{"formula": "TaSn3S5TeSe2", "sg": "#6", "xc": "LDA", "remark": "doubtful: it includes the strain energy of another functional's geometry", "energy of mixing from TaSn3S5Se3 and TaSn3S5Te3 in the Pm structure [meV/atom]": 3.183}